First-principles data

the Boltzmann equation for a metal (on r2SCAN's electron-phonon coupling, with PBEsol's spin-orbit correction) run on monoclinic Hf2Ti2N3 in C2/m finished: electron mean free path λ at 300 K (r2SCAN, with any SOC correction) = 4.7 nm, ρ_ph(300 K) = 35.28 μΩ cm, r2SCAN resistivity of a square wire of width 8 nm at 300 K, including any spin-orbit correction = 42.1 μΩ cm, electron transport relaxation time τ_tr at 300 K (Drude model, r2SCAN, incl. any SOC correction) = 10.2 fs, maximum-to-minimum directional resistivity ratio from r2SCAN with any spin-orbit coupling correction = 1.68, ρ_ph(300 K) along the best-conducting direction (r2SCAN, SOC-corrected where applicable) = 27.99 μΩ cm
phonons alone in r2SCAN, at 300 K run on Tb2Rh2Ge in C2/c finished: electron mean free path λ at 300 K (r2SCAN, with any SOC correction) = 2.2 nm, r2SCAN electron-phonon resistivity at 300 K, SOC-corrected where applicable = 98.43 μΩ cm
phonons alone in r2SCAN, at 300 K run on tetragonal Nb6MoRu in I4/mmm finished: electron mean free path λ at 300 K (r2SCAN, with any SOC correction) = 10.8 nm, ρ_ph(300 K) = 7.77 μΩ cm
the Boltzmann equation for a metal (on r2SCAN's electron-phonon coupling, with PBEsol's spin-orbit correction) run on monoclinic Sc6Bi5Te in C2/m finished: electron mean free path λ at 300 K (r2SCAN, with any SOC correction) = 12.5 nm, r2SCAN electron-phonon resistivity at 300 K, SOC-corrected where applicable = 26.06 μΩ cm, r2SCAN resistivity of a square wire of width 8 nm at 300 K, including any spin-orbit correction = 66.0 μΩ cm, Drude transport lifetime τ_tr at T = 300 K = 22.5 fs, maximum-to-minimum directional resistivity ratio from r2SCAN with any spin-orbit coupling correction = 1.05, ρ_ph(300 K) along the best-conducting direction (r2SCAN, SOC-corrected where applicable) = 25.36 μΩ cm
the Boltzmann equation for a metal (on r2SCAN's electron-phonon coupling, with PBEsol's spin-orbit correction) run on rock-salt SnP in Fm-3m finished: electron mean free path λ at 300 K (r2SCAN, with any SOC correction) = 10.4 nm, ρ_ph(300 K) = 9.18 μΩ cm, r2SCAN resistivity of a square wire of width 8 nm at 300 K, including any spin-orbit correction = 15.8 μΩ cm, electron transport relaxation time τ_tr at 300 K (Drude model, r2SCAN, incl. any SOC correction) = 6.9 fs, maximum-to-minimum directional resistivity ratio from r2SCAN with any spin-orbit coupling correction = 1.00, ρ_ph(300 K) along the best-conducting direction (r2SCAN, SOC-corrected where applicable) = 9.18 μΩ cm
phonons alone in r2SCAN, at 300 K run on Y3Ge2 in P4/mbm finished: electron mean free path λ at 300 K (r2SCAN, with any SOC correction) = 2.0 nm, r2SCAN electron-phonon resistivity at 300 K, SOC-corrected where applicable = 132.05 μΩ cm
the Boltzmann equation for a metal (on r2SCAN's electron-phonon coupling, with PBEsol's spin-orbit correction) run on orthorhombic Hf3AlO in Cmcm finished: electron mean free path λ at 300 K (r2SCAN, with any SOC correction) = 4.2 nm, ρ_ph(300 K) = 45.59 μΩ cm, r2SCAN resistivity of a square wire of width 8 nm at 300 K, including any spin-orbit correction = 32.2 μΩ cm, electron transport relaxation time τ_tr at 300 K (Drude model, r2SCAN, incl. any SOC correction) = 8.6 fs, maximum-to-minimum directional resistivity ratio from r2SCAN with any spin-orbit coupling correction = 5.07, ρ_ph(300 K) along the best-conducting direction (r2SCAN, SOC-corrected where applicable) = 24.86 μΩ cm
the Boltzmann equation for a metal (on r2SCAN's electron-phonon coupling, with PBEsol's spin-orbit correction) run on epsilon-Fe2N-type W2C finished: electron mean free path λ at 300 K (r2SCAN, with any SOC correction) = 2.0 nm, r2SCAN electron-phonon resistivity at 300 K, SOC-corrected where applicable = 60.71 μΩ cm, r2SCAN resistivity of a square wire of width 8 nm at 300 K, including any spin-orbit correction = 67.8 μΩ cm, electron transport relaxation time τ_tr at 300 K (Drude model, r2SCAN, incl. any SOC correction) = 4.0 fs, ratio of the resistivity along the least conductive direction to that along the most conductive = 1.11, phonon-limited resistivity along the most conductive direction at 300 K = 56.72 μΩ cm
phonons alone in r2SCAN, at 300 K run on Pd4S in P-421c finished: electron mean free path λ at 300 K (r2SCAN, with any SOC correction) = 3.8 nm, r2SCAN electron-phonon resistivity at 300 K, SOC-corrected where applicable = 60.61 μΩ cm
phonons alone in r2SCAN, at 300 K run on tetragonal Sc2MgGe2 in P4/mbm finished: electron mean free path λ at 300 K (r2SCAN, with any SOC correction) = 10.4 nm, r2SCAN electron-phonon resistivity at 300 K, SOC-corrected where applicable = 30.27 μΩ cm
the Boltzmann equation for a metal (on r2SCAN's electron-phonon coupling, with PBEsol's spin-orbit correction) run on orthorhombic PtSi2 in Pnnm finished: electron mean free path λ at 300 K (r2SCAN, with any SOC correction) = 7.7 nm, ρ_ph(300 K) = 29.40 μΩ cm, r2SCAN resistivity of a square wire of width 8 nm at 300 K, including any spin-orbit correction = 29.1 μΩ cm, electron transport relaxation time τ_tr at 300 K (Drude model, r2SCAN, incl. any SOC correction) = 11.6 fs, maximum-to-minimum directional resistivity ratio from r2SCAN with any spin-orbit coupling correction = 2.90, ρ_ph(300 K) along the best-conducting direction (r2SCAN, SOC-corrected where applicable) = 18.01 μΩ cm
the Boltzmann equation for a metal (on r2SCAN's electron-phonon coupling, with PBEsol's spin-orbit correction) run on hexagonal HfTaAlC in P-6m2 finished: electron mean free path λ at 300 K (r2SCAN, with any SOC correction) = 8.4 nm, ρ_ph(300 K) = 28.69 μΩ cm, r2SCAN resistivity of a square wire of width 8 nm at 300 K, including any spin-orbit correction = 44.7 μΩ cm, electron transport relaxation time τ_tr at 300 K (Drude model, r2SCAN, incl. any SOC correction) = 14.4 fs, maximum-to-minimum directional resistivity ratio from r2SCAN with any spin-orbit coupling correction = 1.50, ρ_ph(300 K) along the best-conducting direction (r2SCAN, SOC-corrected where applicable) = 25.49 μΩ cm
phonons alone in r2SCAN, at 300 K run on PdP4 in P21/c finished: electron mean free path λ at 300 K (r2SCAN, with any SOC correction) = 2.7 nm, ρ_ph(300 K) = 69.61 μΩ cm
phonons alone in r2SCAN, at 300 K run on hexagonal MoRu7 in P-6m2 finished: electron mean free path λ at 300 K (r2SCAN, with any SOC correction) = 7.6 nm, r2SCAN electron-phonon resistivity at 300 K, SOC-corrected where applicable = 12.99 μΩ cm
phonons alone in r2SCAN, at 300 K run on Ag6Zn7 in R-3m finished: electron mean free path λ at 300 K (r2SCAN, with any SOC correction) = 12.8 nm, r2SCAN electron-phonon resistivity at 300 K, SOC-corrected where applicable = 13.93 μΩ cm
phonons alone in r2SCAN, at 300 K run on orthorhombic NbCuAl in Amm2 finished: electron mean free path λ at 300 K (r2SCAN, with any SOC correction) = 6.0 nm, r2SCAN electron-phonon resistivity at 300 K, SOC-corrected where applicable = 40.31 μΩ cm
phonons alone in r2SCAN, at 300 K run on Mo2C in Pbcn finished: electron mean free path λ at 300 K (r2SCAN, with any SOC correction) = 3.4 nm, r2SCAN electron-phonon resistivity at 300 K, SOC-corrected where applicable = 34.51 μΩ cm
the Boltzmann equation for a metal (on r2SCAN's electron-phonon coupling, with PBEsol's spin-orbit correction) run on rhombohedral WRu4Ga3 in R-3m finished: electron mean free path λ at 300 K (r2SCAN, with any SOC correction) = 10.4 nm, r2SCAN electron-phonon resistivity at 300 K, SOC-corrected where applicable = 20.10 μΩ cm, r2SCAN resistivity of a square wire of width 8 nm at 300 K, including any spin-orbit correction = 39.3 μΩ cm, electron transport relaxation time τ_tr at 300 K (Drude model, r2SCAN, incl. any SOC correction) = 21.0 fs, ratio of the resistivity along the least conductive direction to that along the most conductive = 1.52, phonon-limited resistivity along the most conductive direction at 300 K = 17.81 μΩ cm
the Boltzmann equation for a metal (on r2SCAN's electron-phonon coupling, with PBEsol's spin-orbit correction) run on orthorhombic LaGeBi in Cmcm finished: electron mean free path λ at 300 K (r2SCAN, with any SOC correction) = 8.0 nm, ρ_ph(300 K) = 34.24 μΩ cm, r2SCAN resistivity of a square wire of width 8 nm at 300 K, including any spin-orbit correction = 45.1 μΩ cm, electron transport relaxation time τ_tr at 300 K (Drude model, r2SCAN, incl. any SOC correction) = 10.9 fs, maximum-to-minimum directional resistivity ratio from r2SCAN with any spin-orbit coupling correction = 6.75, ρ_ph(300 K) along the best-conducting direction (r2SCAN, SOC-corrected where applicable) = 22.09 μΩ cm
phonons alone in r2SCAN, at 300 K run on La5Ni6In11 in Cmmm finished: electron mean free path λ at 300 K (r2SCAN, with any SOC correction) = 7.8 nm, r2SCAN electron-phonon resistivity at 300 K, SOC-corrected where applicable = 56.94 μΩ cm
phonons alone in r2SCAN, at 300 K run on tetragonal Ti4MoN4 in I4/m finished: electron mean free path λ at 300 K (r2SCAN, with any SOC correction) = 5.9 nm, r2SCAN electron-phonon resistivity at 300 K, SOC-corrected where applicable = 31.77 μΩ cm
the Boltzmann equation for a metal (on r2SCAN's electron-phonon coupling, with PBEsol's spin-orbit correction) run on orthorhombic LuSn2 in Cmcm finished: electron mean free path λ at 300 K (r2SCAN, with any SOC correction) = 8.4 nm, ρ_ph(300 K) = 19.29 μΩ cm, r2SCAN resistivity of a square wire of width 8 nm at 300 K, including any spin-orbit correction = 28.4 μΩ cm, electron transport relaxation time τ_tr at 300 K (Drude model, r2SCAN, incl. any SOC correction) = 9.1 fs, maximum-to-minimum directional resistivity ratio from r2SCAN with any spin-orbit coupling correction = 1.83, ρ_ph(300 K) along the best-conducting direction (r2SCAN, SOC-corrected where applicable) = 14.43 μΩ cm
the Boltzmann equation for a metal (on r2SCAN's electron-phonon coupling, with PBEsol's spin-orbit correction) run on orthorhombic Hf3AsN in Cmcm finished: electron mean free path λ at 300 K (r2SCAN, with any SOC correction) = 8.3 nm, r2SCAN electron-phonon resistivity at 300 K, SOC-corrected where applicable = 37.26 μΩ cm, r2SCAN resistivity of a square wire of width 8 nm at 300 K, including any spin-orbit correction = 48.9 μΩ cm, Drude transport lifetime τ_tr at T = 300 K = 14.5 fs, maximum-to-minimum directional resistivity ratio from r2SCAN with any spin-orbit coupling correction = 2.82, ρ_ph(300 K) along the best-conducting direction (r2SCAN, SOC-corrected where applicable) = 27.42 μΩ cm
the Boltzmann equation for a metal (on r2SCAN's electron-phonon coupling, with PBEsol's spin-orbit correction) run on orthorhombic Lu2CoGe6 in Amm2 finished: electron mean free path λ at 300 K (r2SCAN, with any SOC correction) = 4.2 nm, ρ_ph(300 K) = 49.42 μΩ cm, r2SCAN resistivity of a square wire of width 8 nm at 300 K, including any spin-orbit correction = 47.4 μΩ cm, electron transport relaxation time τ_tr at 300 K (Drude model, r2SCAN, incl. any SOC correction) = 6.3 fs, maximum-to-minimum directional resistivity ratio from r2SCAN with any spin-orbit coupling correction = 4.08, ρ_ph(300 K) along the best-conducting direction (r2SCAN, SOC-corrected where applicable) = 35.72 μΩ cm
phonons alone in r2SCAN, at 300 K run on Ti4N5 in I4/m finished: electron mean free path λ at 300 K (r2SCAN, with any SOC correction) = 2.9 nm, r2SCAN electron-phonon resistivity at 300 K, SOC-corrected where applicable = 76.22 μΩ cm
the Boltzmann equation for a metal (on r2SCAN's electron-phonon coupling, with PBEsol's spin-orbit correction) run on Lu2ZnN in Cmcm finished: electron mean free path λ at 300 K (r2SCAN, with any SOC correction) = 5.6 nm, r2SCAN electron-phonon resistivity at 300 K, SOC-corrected where applicable = 46.16 μΩ cm, r2SCAN resistivity of a square wire of width 8 nm at 300 K, including any spin-orbit correction = 26.7 μΩ cm, electron transport relaxation time τ_tr at 300 K (Drude model, r2SCAN, incl. any SOC correction) = 11.3 fs, ratio of the resistivity along the least conductive direction to that along the most conductive = 10.58, phonon-limited resistivity along the most conductive direction at 300 K = 20.19 μΩ cm
the Boltzmann equation for a metal (on r2SCAN's electron-phonon coupling, with PBEsol's spin-orbit correction) run on orthorhombic Sc4TaN5 in Immm finished: electron mean free path λ at 300 K (r2SCAN, with any SOC correction) = 5.1 nm, ρ_ph(300 K) = 48.06 μΩ cm, r2SCAN resistivity of a square wire of width 8 nm at 300 K, including any spin-orbit correction = 37.7 μΩ cm, electron transport relaxation time τ_tr at 300 K (Drude model, r2SCAN, incl. any SOC correction) = 5.1 fs, maximum-to-minimum directional resistivity ratio from r2SCAN with any spin-orbit coupling correction = 3.72, ρ_ph(300 K) along the best-conducting direction (r2SCAN, SOC-corrected where applicable) = 30.86 μΩ cm
phonons alone in r2SCAN, at 300 K run on tetragonal LaRuSi in P4/nmm finished: electron mean free path λ at 300 K (r2SCAN, with any SOC correction) = 3.1 nm, r2SCAN electron-phonon resistivity at 300 K, SOC-corrected where applicable = 53.08 μΩ cm
the Boltzmann equation for a metal (on r2SCAN's electron-phonon coupling, with PBEsol's spin-orbit correction) run on orthorhombic TiTa6Mo5 in Cmmm finished: electron mean free path λ at 300 K (r2SCAN, with any SOC correction) = 4.9 nm, r2SCAN electron-phonon resistivity at 300 K, SOC-corrected where applicable = 22.15 μΩ cm, r2SCAN resistivity of a square wire of width 8 nm at 300 K, including any spin-orbit correction = 21.9 μΩ cm, electron transport relaxation time τ_tr at 300 K (Drude model, r2SCAN, incl. any SOC correction) = 8.5 fs, maximum-to-minimum directional resistivity ratio from r2SCAN with any spin-orbit coupling correction = 2.01, ρ_ph(300 K) along the best-conducting direction (r2SCAN, SOC-corrected where applicable) = 15.69 μΩ cm
the Boltzmann equation for a metal (on r2SCAN's electron-phonon coupling, with PBEsol's spin-orbit correction) run on rhombohedral InSnTe2 in R-3m finished: electron mean free path λ at 300 K (r2SCAN, with any SOC correction) = 3.4 nm, r2SCAN electron-phonon resistivity at 300 K, SOC-corrected where applicable = 62.17 μΩ cm, r2SCAN resistivity of a square wire of width 8 nm at 300 K, including any spin-orbit correction = 77.3 μΩ cm, Drude transport lifetime τ_tr at T = 300 K = 3.72 fs, maximum-to-minimum directional resistivity ratio from r2SCAN with any spin-orbit coupling correction = 1.12, ρ_ph(300 K) along the best-conducting direction (r2SCAN, SOC-corrected where applicable) = 57.84 μΩ cm
phonons alone in r2SCAN, at 300 K run on Zr4N5 in C2/m finished: electron mean free path λ at 300 K (r2SCAN, with any SOC correction) = 3.9 nm, ρ_ph(300 K) = 87.95 μΩ cm
the Boltzmann equation for a metal (on r2SCAN's electron-phonon coupling, with PBEsol's spin-orbit correction) run on tetragonal RbAu3In4 in P4/mmm finished: electron mean free path λ at 300 K (r2SCAN, with any SOC correction) = 6.8 nm, r2SCAN electron-phonon resistivity at 300 K, SOC-corrected where applicable = 25.75 μΩ cm, r2SCAN resistivity of a square wire of width 8 nm at 300 K, including any spin-orbit correction = 34.9 μΩ cm, electron transport relaxation time τ_tr at 300 K (Drude model, r2SCAN, incl. any SOC correction) = 7.7 fs, ratio of the resistivity along the least conductive direction to that along the most conductive = 2.59, phonon-limited resistivity along the most conductive direction at 300 K = 20.48 μΩ cm